First-principles data

We ran HISS+SOC on a sheet of AgAuCl4 (C2/c) (2 layers) and found that its calculated bandgap is 2.97 eV.